Computed values

Within HSE06, tetragonal AuPbSeF (space group P4/nmm, no. 129) (remark: doubtful: it includes the strain energy of another functional's geometry) is found to have a formation energy from the elements of -0.96 eV atom⁻¹.
Within SevenNet-l3i5 (machine-learned potential), MgCd2Zn3Te6 (space group P3m1) is found to have a formation energy from the elements of -0.52 eV atom⁻¹.
orthorhombic Cu<sub>3</sub>Co (space group Immm, no. 71) was studied in MACE-MPA-0 (machine-learned potential), where its formation energy from the elements equals 0.18 eV atom⁻¹.
tetragonal InGa<sub>2</sub>AlSb<sub>4</sub> (space group P-42m, no. 111) was studied in PET-MAD-S 1.6 (machine-learned potential), where its formation energy from the elements equals -0.23 eV atom⁻¹.
Within r2SCAN, orthorhombic Au<sub>2</sub>In<sub>3</sub>Bi<sub>2</sub> (space group Fmm2, no. 42) (remark: doubtful: it includes the strain energy of another functional's geometry) is found to have a formation energy from the elements of 0.02 eV atom⁻¹.
triclinic C<sub>6</sub>H<sub>6</sub>N<sub>2</sub>O<sub>2</sub>Se (space group P-1, no. 2) was studied in HSE06+D3(BJ) (remark: doubtful: it includes the strain energy of another functional's geometry), where its formation energy from the elements equals -0.14 eV atom⁻¹.
Within WC, tetragonal ZrVCu<sub>2</sub>Ga<sub>4</sub> (space group P4mm, no. 99) (remark: doubtful: it includes the strain energy of another functional's geometry) is found to have a formation energy from the elements of -0.24 eV atom⁻¹.
rhombohedral Hf<sub>3</sub>V<sub>2</sub>O<sub>10</sub> (space group R-3m, no. 166) was studied in PBEsol, where its formation energy from the elements equals -2.95 eV atom⁻¹.
monoclinic K<sub>2</sub>Al<sub>2</sub>Se<sub>3</sub>S (space group Pm, no. 6) was studied in r2SCAN, where its formation energy from the elements equals -1.34 eV atom⁻¹.
orthorhombic VCu<sub>2</sub> (space group Cmcm, no. 63) was studied in r2SCAN, where its formation energy from the elements equals 0.17 eV atom⁻¹.
trigonal InSbSe<sub>3</sub> (space group P3m1, no. 156) was studied in MACE-MPA-0+D3(BJ) (machine-learned potential), where its formation energy from the elements equals -0.42 eV atom⁻¹.
tetragonal V<sub>2</sub>CrIr<sub>9</sub> (space group P4/mmm, no. 123) was studied in optB88-vdW (remark: doubtful: it includes the strain energy of another functional's geometry), where its formation energy from the elements equals -0.38 eV atom⁻¹.
Within r2SCAN, orthorhombic Cu<sub>2</sub>GaAlSe<sub>4</sub> (space group Ama2, no. 40) is found to have a formation energy from the elements of -0.62 eV atom⁻¹.
rhombohedral WTi<sub>5</sub>ZrN<sub>7</sub> (space group R3m, no. 160) was studied in r2SCAN (remark: doubtful: it includes the strain energy of another functional's geometry), where its formation energy from the elements equals -1.65 eV atom⁻¹.
rhombohedral ZnGa<sub>2</sub>AsPO<sub>7</sub> (space group R3, no. 146) was studied in SevenNet-0+D3(BJ) (machine-learned potential), where its formation energy from the elements equals -1.55 eV atom⁻¹.
Within WC, SrAu2In2 (space group P4/nmm) is found to have a formation energy from the elements of -0.56 eV atom⁻¹.
tetragonal LaAuGa<sub>2</sub>Al<sub>4</sub> (space group P4/mmm, no. 123) was studied in PBEsol+D3, where its formation energy from the elements equals -0.50 eV atom⁻¹.
rhombohedral YPd<sub>4</sub>Cu<sub>2</sub>Cd (space group R-3m, no. 166) was studied in HSE06 (remark: doubtful: it includes the strain energy of another functional's geometry), where its formation energy from the elements equals -0.58 eV atom⁻¹.
orthorhombic Ga<sub>3</sub>AlO<sub>6</sub> (space group Cmc2<sub>1</sub>, no. 36) was studied in MS0 (remark: doubtful: it includes the strain energy of another functional's geometry), where its formation energy from the elements equals -2.22 eV atom⁻¹.
cubic KCaHgSb (space group P-43m, no. 215) was studied in PET-OMat-S+D3(BJ) (machine-learned potential), where its formation energy from the elements equals -0.67 eV atom⁻¹.
monoclinic PdNi<sub>2</sub>SnIn<sub>6</sub> (space group Pm, no. 6) was studied in PBEsol, where its formation energy from the elements equals -0.13 eV atom⁻¹.
Cu2HgGeOTe3 (space group Cm) was studied in HSE06 (remark: doubtful: it includes the strain energy of another functional's geometry), where its formation energy from the elements equals -0.28 eV atom⁻¹.
Within HSE06, orthorhombic BaCr<sub>2</sub>O<sub>5</sub> (space group Pmmn, no. 59) (remark: doubtful: it includes the strain energy of another functional's geometry) is found to have a formation energy from the elements of -2.22 eV atom⁻¹.
orthorhombic CoSn<sub>2</sub> (space group Fddd, no. 70) was studied in vdW-DF2 (remark: doubtful: it includes the strain energy of another functional's geometry), where its formation energy from the elements equals 0.37 eV atom⁻¹.
Within HSE06, tetragonal Ge<sub>4</sub>SSe<sub>2</sub>Te (space group P4/mmm, no. 123) (remark: doubtful: it includes the strain energy of another functional's geometry) is found to have a formation energy from the elements of -0.08 eV atom⁻¹.
Within LDA, tetragonal SnGeSe<sub>2</sub> (space group P4/mmm, no. 123) (remark: doubtful: it includes the strain energy of another functional's geometry) is found to have a formation energy from the elements of -0.28 eV atom⁻¹.
Within PBEsol, BaPd4O8 (space group R-3m) is found to have a formation energy from the elements of -0.81 eV atom⁻¹.
Within HSE06, monoclinic Mg<sub>2</sub>Ge<sub>2</sub>BiSb<sub>3</sub> (space group C2, no. 5) is found to have a formation energy from the elements of -0.09 eV atom⁻¹.
cubic SrRhAs (space group P2<sub>1</sub>3, no. 198) was studied in rev-vdW-DF2 (remark: doubtful: it includes the strain energy of another functional's geometry), where its formation energy from the elements equals -0.87 eV atom⁻¹.
Within PBEsol+D3(BJ), triclinic Ba<sub>2</sub>OHI (space group P-1, no. 2) (P-1 site ordering, fraction of unlike pairs = 57%) (remark: doubtful: it includes the strain energy of another functional's geometry) is found to have a formation energy from the elements of -2.11 eV atom⁻¹.
orthorhombic Ca<sub>3</sub>Mn<sub>2</sub>CoRu<sub>3</sub>P<sub>6</sub> (space group F222, no. 22) was studied in TM (remark: doubtful: it includes the strain energy of another functional's geometry), where its formation energy from the elements equals -0.84 eV atom⁻¹.
Within rMS-RPBEl, tetragonal V<sub>2</sub>FeCo (space group P4/mmm, no. 123) (remark: doubtful: it includes the strain energy of another functional's geometry) is found to have a formation energy from the elements of -0.15 eV atom⁻¹.